First-principles data

According to r2SCAN+rVV10, MgSbTe (space group #156) has a density of 5.49 g cm⁻³, a ΔE vs. competing phases of 36 meV atom⁻¹, an E_coh per atom of 3.02 eV per atom and a density of states at the Fermi level of 0.08 per eV per atom. According to r2SCAN+rVV10, the (11-1) surface of RbCdInBi2 (space group P2/m) has an IP of 3.56 eV. At the r2SCAN meta-GGA level, Ca3Co5Al2Si5 (space group #25) shows a formation energy per atom of -0.45 eV per atom. According to r2SCAN meta-GGA, LiBa4LaIr2O12 (space group #166) has an atomic volume of 14.8 Å^3/atom. According to r2SCAN+U+rVV10, RuSiO6 (space group P-1) has a formation energy per atom of -1.49 eV per atom. At the r2SCAN+U+rVV10 level, BiMnF6 (space group P-1) shows a density of 6.01 g cm⁻³ and a ΔE vs. competing phases of 28 meV atom⁻¹. According to r2SCAN+rVV10, In2CrTe6 (space group #2) has a density of 5.95 g cm⁻³, a ΔE vs. competing phases of 62 meV atom⁻¹ and an E_coh per atom of 2.98 eV per atom. At the DFT (PBEsol) level, LaYCo2Ni6B2 (space group #191) shows a density of 8.13 g cm⁻³ and a density of states at the Fermi level of 0.80 per eV per atom. According to r2SCAN meta-GGA, Y6Fe3Ni (space group #166) has a max. atomic moment of 1.89 μB, a saturation magnetization of 0.00 T, an absolute spin polarisation at the Fermi level of 0.00 % and an energy gain of the FM state over the most stable alternative spin configuration of -37 meV per magnetic atom. At the r2SCAN+rVV10 level, La2VTe4 (space group #14) shows a max. atomic moment of 2.54 μB, a saturation magnetization of 0.00 T and an energy gain of the FM state over the most stable alternative spin configuration of -4 meV per magnetic atom. According to r2SCAN meta-GGA, the (105) surface of MnFeAl (space group #107) has a specific surface energy of 1.86 J/m^2. At the r2SCAN+rVV10 level, Au2Sc2SnS4 (space group Cm) shows a ΔE vs. competing phases of 50 meV atom⁻¹.